Calculated properties

crystal; space group; system; theory; remark; net magnetic moment of the vacancy supercell relative to the pristine supercell [Bohr magnetons]
Mg5Au4Zn4; I4/m; neutral Mg monovacancy; DFT-r2SCAN; -; 0.00
LaFe2AsN; Cmcm; neutral N monovacancy; DFT-r2SCAN; -; 0.00
AuGa2; Fm-3m; neutral Ga monovacancy; DFT-r2SCAN; -; 0.00
MgHgTe2; R3m; neutral Hg monovacancy; r2SCAN+rVV10; -; 0.00
Mo3S4; R-3; neutral S monovacancy; DFT-r2SCAN; -; 0.00
HfZr4N5; I4/m; neutral N monovacancy; DFT-r2SCAN; -; 0.00
Ti2SiC; P6_3/mmc; neutral Si monovacancy; DFT-r2SCAN; -; 0.00
Sr3Ag2; R-3; neutral Sr monovacancy; DFT-r2SCAN; -; 0.07
La2Cu2Ag; Cmmm; neutral Cu monovacancy; DFT (LDA); -; 0.00
Sc2TiN3; I4/mmm; neutral N monovacancy; DFT-r2SCAN; -; 0.00
Ga2Te3; Cc; neutral Te vacancy; r2SCAN+rVV10; -; 0.00
SrLaMgRuO6; Pc; neutral O vacancy; DFT-r2SCAN; -; 1.92
UHf4C5; R-3m; neutral C monovacancy; DFT-r2SCAN; -; 1.62
UPt3B; P4mm; neutral U monovacancy; DFT-r2SCAN; -; -1.65
Tm3ZnN; Pnma; neutral N vacancy; DFT-r2SCAN; 4f moments left out; 0.00
Ca2MgAg3; P6_3/mmc; neutral Ca monovacancy; DFT-r2SCAN; -; 0.00
alpha-germanium(II) sulfide; -; neutral Ge monovacancy; r2SCAN+rVV10; -; 0.00
CaBe2N2; I4/mcm; neutral Be monovacancy; DFT-r2SCAN; -; 2
Bi2SeS2; Pnma; neutral Bi monovacancy; r2SCAN+rVV10; -; 1
GdCrTeO6; P-31c; neutral Cr monovacancy; r2SCAN+U; -; 2
spinel nickel orthogermanate; -; neutral O monovacancy; r2SCAN+U; -; 0.00
ErMgAu; P-62m; neutral Mg monovacancy; DFT-r2SCAN; 4f moments left out; 0.00
M'-type yttrium orthotantalate; -; neutral O monovacancy; DFT-HSE06; -; 0.00
perovskite calcium hafnium oxide; -; neutral O monovacancy; DFT-r2SCAN; -; 0.00
zinc-blende cadmium(II) selenide; -; neutral Se monovacancy; r2SCAN+rVV10; -; 0.00
hollandite-type KV4O8; -; neutral O monovacancy; DFT-r2SCAN; -; 2
ferrous dititanate; Cmcm; neutral Fe monovacancy; r2SCAN+U; -; 4
Cu2SiSe3; Cc; neutral Cu monovacancy; DFT-r2SCAN; -; 0.00
SrPdCu; Pnma; neutral Pd monovacancy; DFT-r2SCAN; -; 0.00
HoNiSi; Pnma; neutral Ni monovacancy; DFT-r2SCAN; 4f moments left out; 0.00
Ag2GaAlSe4; I-4; neutral Ga monovacancy; r2SCAN+rVV10; -; 2.61
AlNbO4; I41md; neutral O vacancy; DFT-HSE06; -; 2